Calculated properties

Q: What does DFT (r2SCAN) give for orthorhombic B₄V₃ (space group Immm)?
A: The rigidity modulus is 249 GPa and the Young's modulus is 582 GPa.

Q: What does r2SCAN+rVV10 give for monoclinic GeN₄SnZn₂ (space group Pc)?
A: The theoretical density is 6.37 g/cm^3, the energy above the lowest-energy combination of other phases is 4 meV/atom and the crystal binding energy relative to isolated atoms is 4.01 eV/atom.

Task: estimate the r2SCAN+rVV10 result for the monoclinic CsF₄Tl₃(100) surface (space group Pm).
Answer: γ_surf 0.19 J/m²

Q: What does DFT (r2SCAN) give for a dilute As impurity in monoclinic Co₃NiSi₄ (space group P2₁)?
A: The E_sol(As) is 1.52 eV, the enthalpy of solution of As at saturation is 1.68 eV, the lattice volume change per dissolved arsenic atom is 3.6 Å3 and the solution enthalpy difference (at saturation minus from the element) is 0.17 eV.

Task: estimate the DFT (r2SCAN) result for rhombohedral Al₂N (space group R3m).
Answer: B0 137 GPa

Q: What does r2SCAN+rVV10 give for monoclinic O₁₈Si₅Sr₆Ti (space group C2)?
A: The average volume per atom is 15.0 Å³ per atom.

Task: estimate the DFT (r2SCAN) result for rhombohedral C₂Hf₆N₅ (space group R3̄m).
Answer: average volume per atom 12.2 Å³ per atom

Task: estimate the r2SCAN+rVV10 result for orthorhombic AgS (space group Pbca).
Answer: theoretical density 5.89 g/cm^3, energy above the lowest-energy combination of other phases 54 meV/atom and crystal binding energy relative to isolated atoms 3.17 eV/atom